Simulation summary

formula; symmetry; system; method; remark; result
the first transition state in the aqueous oxidation of the Ge-Si bond of GeH2(OH)-SiH3 (a cluster model of SiGe) by H2O2; -; "3 further explicit waters, etchant at 1 mol/L, multistep oxidation; at this point: Si-O forms and 2 H transfers"; ωB97M-V/SMD//B3LYP-D4; -; "Wiberg bond index of the Ge–Si bond to the leaving group 0.93; IAO charge on the central Ge atom 0.59 e; leaving Si atom charge (IAO) 0.51 e"
splitting of chemisorbed H2O into adsorbed OH and a hydrogen adatom on Si-terminated MoSi2(112) with the tetragonal structure; -; -; harmonic transition-state theory on r²SCAN+rVV10//rev-vdW-DF2; the same calculation in rev-vdW-DF2 missed its lab check on barriers; "log10 of the forward rate coefficient in s⁻¹ at 200 °C 9.0; log10 of the forward rate coefficient in s⁻¹ at 300 °C 9.5; log10 of the forward rate coefficient in s⁻¹ at 400 °C 9.8; log10 of the reverse reaction rate per site in s⁻¹ at unit coverages and 300 °C -4.2; log₁₀ of the surface reaction probability per collision from the gas phase at 300 °C -1.3"
Sn substituting for Al at the (211) twin boundary in θ-CuAl2; -; substituting for Al 1.7 Å from the boundary plane, one solute atom per 0.74 nm²; r2SCAN; not checked against measurements; energy of the segregated solute minus that of the solute on a substitutional site in bulk CuAl2 0.03 eV
InGaZnO4 in the amorphous state; -; "O atom (bonded to 1 Ga and 2 Zn; to 2 Ga and 2 Zn without the defect; 3.92 Å from the defect) at an O vacancy holding one H (charge -1; as H on metal; the missing O was bonded to 1 In, 2 Ga and 1 Zn; nearest metals Ga at 1.8 Å, Ga at 2.1 Å, In at 2.3 Å, Zn at 2.4 Å and In at 3.7 Å)"; r2SCAN; "not checked against measurements; a learned potential made the glass; metals trap two of the electrons, and in HSE06 such forms are almost never as stable as charge +1; without the cell's charged background, about 0.2 eV higher per unit of positive charge; with the core hole its sign may differ"; "initial-state oxygen 1s core-electron binding energy minus its mean value in the film without defects -0.33 eV; initial-state ΔBE(O 1s) vs. the same atom without the defect -0.91 eV"
clean alpha-Al2O3 (0001); -; ordered monolayer of the phosphonic acid C12H11O3P (R-PO(OH)2 → RPO3H* + H*, R = biphenyl-4-yl, H* on a surface anion), areal density 5.11 nm⁻², 2-molecule supercell; rev-vdW-DF2; "not checked against measurements; protons moved, so the layer isn't quite the equation's product; includes a rearrangement of the surface"; "average reaction energy per adsorbate (uncoated surface and gas as reference, negative = favourable) -4.00 eV; energy change per unit area on reaction of the gas with the uncoated surface (negative if energy is released) -20.5 eV/nm²"
pair of neutral Xe and Pt atoms in vacuum; -; lowest-lying state found, unrestricted orbitals; scalar-relativistic CCSD(T); unlike r2SCAN's; number of unpaired electrons (nα − nβ) at r = 0.7 Å 2
solution-phase equilibrium C3H2O4²⁻ + [Pd(H2O)4]²⁺ ⇌ [Pd(C3H2O4)(H2O)2]⁰ + 2 H2O (solvent: water); -; ligand, in any protonation state: malonate; r²SCAN-D4/SMD//B3LYP-D4 with no outer waters; "the same calculation in ωB97M-V/SMD missed its lab check; the method's mean absolute error on like measurements is 8.8 log units"; log₁₀ K_bind (25 °C) 28.5
reaction SnH(NH2)(g) → Sn(NH2)(g) + H(g); -; -; B2GP-PLYP-D3(BJ)//ωB97X-D3(BJ); not checked against measurements; bond dissociation energy (BDE) at 0 K 2.61 eV
the gas-phase dissociative electron attachment e⁻ + EtNH2 → CH3CHNH2⁻ + H; -; parent molecule: ethylamine; r²SCAN-D4//ωB97X-D3(BJ); not checked against measurements; reaction threshold energy from thermochemistry at 0 K 4.24 eV
HN(CH3)2(ads) → N(CH3)2(ads) + H(ads) on Ni-terminated δ-Ni2Si(100) (axes b < a < c); -; -; r²SCAN+rVV10//rev-vdW-DF2; the same calculation in rev-vdW-DF2 missed its lab check; "reaction barrier measured from the adsorbed reactant 1.53 eV; Ea,app (from the gas-phase reactant) -0.17 eV"
Si(OCH2CH3)3–OCH2CH3 in aqueous solution; -; initial state, bond at the dash not yet attacked; ωB97M-V/SMD//B3LYP-D4; -; "Wiberg bond index of the Si–O bond to the leaving group 0.75; IAO charge on the central Si atom 1.89 e; leaving O atom charge (IAO) -0.76 e; HOMO level -10.407 eV; E(LUMO) (may correspond to a diffuse state) 1.136 eV"
H interstitial in 3:2:1 (In:Ga:Zn) amorphous In-Ga-Zn oxide; -; H attached to In (1.85 Å) and a second In (2.13 Å), 2.65 Å from the closest O, charge state q = -1; r2SCAN; "a learned potential made the glass; this method's wavenumbers just missed their lab check"; "highest harmonic vibrational frequency of H 1391 cm-1; Bader charge of the hydrogen atom -0.45 e"
bare TiN(100); -; "surface Ti atom (bonded to 5 N, and to O of the adsorbate; 0.2 Å above the adsorbate-free surface's top heavy atom) beside intact adsorbed OH, coverage 0.86 per nm²"; r²SCAN ΔSCF on r²SCAN+rVV10 geometries; "its lab check passed, but had no case like this; its calibration, in a metal, may not carry over"; Ti 2p3/2 core-level binding energy (CLBE, Fermi-level reference, aligned to one measured peak) 455.58 eV
amorphous mixed oxide of indium, gallium and zinc in the atomic proportions 2:1:1; -; "O atom (bonded to 2 In and 1 Ga; to 3 In and 1 Ga without the defect; 3.51 Å from the defect) at interstitial H (charge +1; as a hydroxyl; nearest metals Ga at 2.3 Å, In at 2.4 Å, Ga at 2.5 Å, Ga at 2.8 Å and In at 3.0 Å)"; r2SCAN; "not checked against measurements; a learned potential made the glass; without the cell's charged background, about 0.2 eV higher per unit of positive charge; with the core hole its sign may differ"; "initial-state oxygen 1s core-electron binding energy minus its mean value in the film without defects -0.19 eV; initial-state ΔBE(O 1s) vs. the same atom without the defect 0.10 eV"
Si(001)-(2×1):H with non-rebonded SB steps; -; reaction Cl(g) + H* → HCl(g) (abstraction by a radical) at a surface Si atom at a step's edge, 4.73 nm² supercell; HSE06-D3(BJ)//r²SCAN+rVV10 with a ωB97M-V cluster correction; "r2SCAN+rVV10 missed its lab check on barriers; a barrierless path may exist; other bonds change too"; "transition-state energy relative to the separated reactants -0.54 eV; reverse reaction barrier relative to the adsorbed product state 0.65 eV"
4H-SiC; P63mc; As on Si's site next to N on C's site, 4H polytype, charge 0, on the Si site with 4 C at 1.88 to 1.89 Å and the C site with 4 Si at 1.88 to 1.90 Å; r2SCAN; -; "C Bader charge averaged over 2 atoms located 3.7 Å from the center of the defect -2.73 e; Si Bader charge averaged over 2 atoms located 4.2 Å from the center of the defect 2.73 e"